Calculated properties

compound, symmetry, system, theory, result
Lu₂OsCl₂, R3̄m, NSP calculation, r²SCAN+rVV10, cell volume per atom 22 Å3/atom
Rb₂CoO₃, Cmcm, -, HSE06, magnetization M 0.0 μB/atom
TmRhIn, P6̄2m, -, PBE, mass per unit volume 10.24 g/cc; E_hull (compound itself excluded from the hull) -7 meV per atom; density of states at the Fermi level 0.63 per eV per atom
KCoO₂, P3₁21, -, r²SCAN+U fit to orders, spin-wave bandwidth from exchange constants fitted to magnetic orderings 124 meV; Curie-Weiss temperature from energy mapping -1076 K; spin-wave speed c from a spin model fitted to the energies of magnetic orderings 41.2 km/s; mean-field T_N from exchange constants fitted to magnetic orderings 977 K
spinel Cu₂GeO₄, I4₁/amd, -, r²SCAN+rVV10, cell volume per atom 11 Å3/atom
HfMnCo₂H, Immm, -, r2SCAN, site magnetic moment (max.) 3.48 Bohr magnetons; saturation magnetization 1.20 T; Fermi-level spin polarization magnitude 83 %; min(E_non-FM) − EFM 88 meV per magnetic atom
TaMoO4, P2/c, -, r2SCAN, cell volume per atom 12 Å3/atom
LuNiC, P4₂/mmc, -, r2SCAN, cell volume per atom 14 Å3/atom
RbAuF2, R-3m, -, r2SCAN, formation energy per atom -1.8 eV atom⁻¹
Li7Ag2Bi3, Imm2, -, r2SCAN, cell volume per atom 19 Å3/atom
KSrBi, P4/nmm, -, r2SCAN, mass per unit volume 4.03 g/cc; crystal binding energy relative to isolated atoms 2.49 eV atom⁻¹
Ti₃Si₄Sb₂, Cmcm, -, PBE, bulk modulus K 117 GPa